Calculated properties

amorphous SiO2 with 4.1 OH per nm², etch step (*O)2SiF2 + HF(g) + HF(g) → (*O)SiF3 + *OH + HF(g) (HF breaking the Si-O back bond, with a second HF as the proton's relay), at a site where one Si atom starts bonded to F at 1.58, F at 1.58, O at 1.59, O at 1.61 Å, 1.45 nm² cell by rev-vdW-DF2//r2SCAN+rVV10 (remark: r2SCAN+rVV10 missed its lab check on barriers; one patch of a glass that a learned potential made; one site of one small amorphous model; the reference surface relaxed to a lower form; the surface is metastable, as it has a lower form) → Ea from the adsorbed state 0.87 eV, ETS − E_separated reactants -0.18 eV, backward barrier from the adsorbed product state 0.72 eV
clean Si(001)-(2×1), reaction Ge2H6(g) → Ge2H5* + H* (dissociative adsorption) at the two atoms of one dimer (bare Si and bare Si), slab model with a 2.36 nm² lateral cell by HSE06-D3(BJ)//r2SCAN+rVV10 (remark: r2SCAN+rVV10 missed its lab check on barriers) → Ea from the adsorbed state 0.36 eV, ETS − E(separated reactants) -0.56 eV, activation energy of the reverse reaction 2.37 eV, ΔE‡_overall, largest rise from any state to a subsequent one 0.36 eV